r2SCAN+rVV10 run on BiNbO6Pb2 (#38) finished: me* = 0.56 m_0
DFT (r2SCAN) run on alpha-quartz O2Si (#154), biaxial ε∥ = +1%, (0001) plane (remark: doubtful: the differences between the cells may be largely numerical noise or rounding) finished: me* = 0.50 m_0 [experiment: O2Si (amorphous): electron mass 0.5 m_e (film, tunnelling effective mass, thermally grown thin oxide, Fowler-Nordheim tunnelling)]
PBE+D3(BJ) run on In4SSeTe2 (#156), biaxial ε∥ = -1.5%, (0001) plane finished: me* = 0.07 m_0
GFN1-xTB (tight binding) run on HfS8TiZr2 (#21), biaxial ε∥ = +3%, (100) plane (remark: doubtful) finished: me* = 4.57 m_0
DFT (LDA) run on AlAsGaSb (#156), biaxial ε∥ = -1%, (0001) plane finished: me* = 0.12 m_0
DFT-PBE run on Ca2MoO8W (#5), biaxial ε∥ = -0.5%, (010) plane (remark: doubtful) finished: me* = 3.78 m_0
DFT-PBEsol run on AlIn2N4Sc (#6) finished: me* = 0.16 m_0
DFT-PBEsol run on HfO6Pb2Zr (#25) finished: me* = 0.32 m_0
DFT-PBE run on Al4As2PSb (#8) (remark: doubtful) finished: me* = 0.34 m_0
DFT (r2SCAN) run on LaO3Sc (#156) finished: me* = 1.02 m_0
DFT-PBE run on CdMg3Se6Zn2 (#156), applied [1-100]–[0001] shear of +1.12% finished: me* = 0.13 m_0
DFT-PBE run on GaInN3Y (#12), at 6 GPa finished: me* = 0.13 m_0
rev-vdW-DF2 run on 2H-MoTe2 (#194), at 1 GPa finished: me* = 0.47 m_0
DFT (LDA) run on BeSrF4 (Pmmn) finished: me* = 0.56 m_0
GFN1-xTB (tight binding) run on S2W (#194), under uniaxial strain of -1.5% in the [1-100] direction (remark: doubtful) finished: me* = 0.82 m_0
DFT-PBEsol run on O6Pb2ScV (#38) finished: me* = 1.45 m_0